DFT results

r2SCAN predicts that the (001) facet of monoclinic Zr₃BSe₃ [P2₁/m] has a work function of 5.0 eV.

PBEsol predicts that Nb₂CS MAX phase has a bulk modulus of 216 GPa.

HSEsol predicts that rhombohedral Pb₁₅ZnTe₁₆ (lead zinc telluride) [R3m] has a formation energy of -0.4 eV per atom.

DD-r2SCANH with spin-orbit coupling gives Sb3AsS6 [Pmc21] a theoretical band gap of 1.4 eV.

r2SCAN predicts that the (20-1) facet of monoclinic TaCo₂B₂ (tantalum cobalt boride) [C2/m] has a surface energy of 2.9 J/m².

r2SCAN gives hexagonal lanthanum oxysulfide [P-3m1] a density of 5.72 g/cm³, an energy above competing phases of -120 meV/atom and a cohesive energy of 6.76 eV/atom. As measured, it has a density of 5.81 g/cm³ (hexagonal).

r2SCAN, against HSE06's band edges gives the point defect Seᵢ in zinc oxide a defect's donor level, below the conduction-band bottom of 1.50 eV and a defect's deepest level, from the nearer band edge of 1.03 eV.

r2SCAN predicts that the (051) facet of orthorhombic Pd₄Te (palladium telluride) [Fdd2] has a surface energy of 1.1 J/m².

r2SCAN+rVV10 predicts that tetragonal intermetallic Hf₂Zn [I4/mmm] has a theoretical band gap of 0.0 eV.

r2SCAN predicts that the (116) facet of tetragonal Ti₄AlGe₇ (titanium aluminum germanide) [I-4m2] has a work function of 4.4 eV.

HSE06 predicts that tetragonal AgHg₂GaS₄ (silver mercury gallium sulfide) [I-42m] has a theoretical band gap of 1.2 eV.

r2SCAN+rVV10 gives trigonal PdPt₂Te₆ (palladium platinum telluride) [P-31m] a volume of 25 Å³ per atom.

r2SCAN+rVV10 predicts that trigonal HfTiInN (hafnium titanium indium nitride) [P-3m1] has a bulk modulus of 156 GPa.

r2SCAN predicts that triclinic Zr₁₀N₈H [P-1] has a shear modulus of 128 GPa and a Young's modulus of 323 GPa.

r2SCAN gives Cu6TaNbS8 [P-4m2] a volume of 21 Å³ per atom.

r2SCAN predicts that the (110) facet of tetragonal intermetallic Cu₇Ag [P4/mmm] has a surface energy of 1.5 J/m².

r2SCAN gives TbY2Pd [Pnma] a formation energy of -0.5 eV per atom.

r2SCAN predicts that ε-tricopper antimonide has a density of 8.87 g/cm³, an energy above competing phases of 100 meV/atom, a cohesive energy of 3.45 eV/atom and a states at Fermi level of 0.26 per eV per atom.

r2SCAN predicts that Ga2SiTe [I-42d] has a density of 4.75 g/cm³, an energy above competing phases of 25 meV/atom and a cohesive energy of 3.35 eV/atom.

HSE06 predicts that monoclinic Zn₄Fe₄Rh₃VO₁₆ [C2/m] has a theoretical band gap of 1.9 eV.

r2SCAN predicts that cubic intermetallic MgTiPt₂ [Fm-3m] has a density of 12.28 g/cm³, an energy above competing phases of 49 meV/atom, a cohesive energy of 5.36 eV/atom and a states at Fermi level of 0.63 per eV per atom.

r2SCAN+rVV10 predicts that monoclinic Fe₄AlGe (iron aluminum germanide) [C2/m] has a shear modulus of 73 GPa and a Young's modulus of 190 GPa.

PBEsol gives TaOs2 [I41/amd] a net magnetic moment of 0.0 μB per atom.

r2SCAN+rVV10 predicts that Bi2Ge2Se5 [P-3m1] has a formation energy of -0.3 eV per atom.